* Na2Pt (P6/mmm), (11-21) surface, another cut: DFT-PBE surface energy 0.46 J/m²
* MoS2, doped with 10^20.7 cm⁻³ Nb, grown at 700 °C with anion share 0.6: VASP (PBEsol with hybrid band edges) log10 of the holes per cm³ 20.70, acceptor level 0.177 eV, supersaturation 0.440 eV
* trigonal diindium trisulfide: hybrid DFT (HSE06) calculated band gap 1.42 eV; vs experimental value: In2S3 (γ, P-3m1): optical gap = 1.88 eV (300 K, As-doped, absorption)
* Ni₂ScY (Fm-3m), (331) surface plane, no spin: DFT-PBE surface energy 1.27 J/m²
* CrB-type AlZr (Cmcm): DFT (r2SCAN) magnetic moment 0.00 μB per atom
* RhTiAs (Pnma): DFT (r2SCAN) density 8.36 g/cm³, energy above competing phases 52 meV/atom, cohesive energy 5.28 eV/atom, states at Fermi level 0.13 per eV per atom
* SnLi₆Ge₂O₉ (C2/m): DFT (r2SCAN) density 4.65 g/cm³, energy above competing phases 11 meV/atom, cohesive energy 4.66 eV/atom
* TiN electrode on a dielectric bilayer of 1.8 nm HfO₂ and 0.5 nm SiO₂ with 1 yttrium, 3 nitrogen and 4 molybdenum atoms in the capping, oxygen and contact planes respectively: DFT-PBE work of separation 7.18 J/m²
* crystal of GaSb grown at anion share 0.7 and a temperature of 425 °C, with zinc doping of 10^17.5 per cm³: VASP (PBEsol) (remark: in holes, at the solubility limit) log10 of the doping limit per cm³ 20.56
* LiBiO2 (Ibam): hybrid DFT (HSE06) calculated band gap 3.20 eV
* CaPtBe (P21/c): r2SCAN+rVV10 magnetic moment 0.00 μB per atom
* Cr3Si-type triniobium aluminide, (111) surface plane: DFT-PBE surface energy 2.04 J/m²
* Mg2Cu3Si (P63/mmc): DFT (r2SCAN) volume 13.9 Å³ per atom
* PbF4 (I4/mmm), (001) surface: band alignment in G0W0 (on r2SCAN's bands) ionisation energy by G0W0 12.69 eV, electron affinity by G0W0 at the most stable face 7.92 eV
* SrTaAsS (P63mc), (0001) surface: DFT (r2SCAN) (remark: may be polar) surface energy 1.10 J/m²
* NdCoSi3 (I4mm): DFT (r2SCAN) formation energy -0.61 eV per atom
* half-Heusler TiFeTe, compare: mixture: LDA against the same mixture energy in LDA above the mixture of its competing phases -87 meV per atom
* TlSbO₂ (C2/c): r2SCAN+rVV10 formation energy -1.21 eV per atom
* spinel CdY₂Se₄, H interstitial defect: r2SCAN+rVV10, against HSE06's band edges defect's donor level, below the conduction-band bottom 0.20 eV, interstitial hydrogen's acceptor level above the valence-band top 1.28 eV, defect's deepest level, from the nearer band edge 0.20 eV
* Al₇Zn₂V₃ (P4/mmm), (001) surface plane: PET-MAD (on structures that it relaxed, not DFT) barrier to splitting gaseous H2 by a learned potential, which relaxed the structures 0.00 eV, barrier to splitting adsorbed H2 by a learned potential, which relaxed the structures 0.27 eV
* Al₅IrZr (P4/mmm): DFT (r2SCAN) density 5.84 g/cm³, energy above competing phases 20 meV/atom, cohesive energy 5.09 eV/atom, states at Fermi level 0.31 per eV per atom
* Au₂BaGe₂ (I4/mmm): DFT-PBE volume 23.5 Å³ per atom
* Pt₃Sb (Pm-3m): DFT (r2SCAN) density 17.59 g/cm³, cohesive energy 4.98 eV/atom, states at Fermi level 1.13 per eV per atom
* O3-ScNaO₂ (R-3m): DFT (r2SCAN) formation energy -3.13 eV per atom
* crystal of GaN with magnesium doping of 10^15 per cm³, thermally annealed at 800 °C following 800 °C growth at anion share 1 under hydrogen at 10^0 bar: HSE (33% exact exchange) (remark: hydrogen from H2 or its compound with the anion, whichever gives it the lower chemical potential) acceptor level 0.461 eV
* crystal of ZnSe with lithium doping of 10^15.5 per cm³, thermally annealed at 450 °C following 800 °C growth at anion share 0.55 under hydrogen at 10^0 bar: VASP (PBEsol) log10 of the holes per cm³ 15.95, log10 of the compensating charge per cm³ 13.14, log10 of the solubility per cm³ 20.36, supersaturation -1.15 eV
* Mo5N6 (P63/mcm), (11-22) surface: DFT (r2SCAN) work function 4.37 eV
* GdKO₂ (R-3m): DFT (r2SCAN) magnetic moment 0.00 μB per atom
* Ru₂Co₃Y₂B₄ (Fmmm): DFT-PBE volume 12.4 Å³ per atom
* CuTiGe₂ (P4/nmm), (112) surface plane: DFT (r2SCAN) (remark: on (112), with the saddle 0.22 eV below the gas) barrier to splitting gaseous NH3 in r2SCAN 0.00 eV
* SnIn₆Rh₃ (R-3m): DFT (r2SCAN) volume 20.8 Å³ per atom
* SnMgLa (Pnma): DFT (r2SCAN) magnetic moment 0.26 μB per atom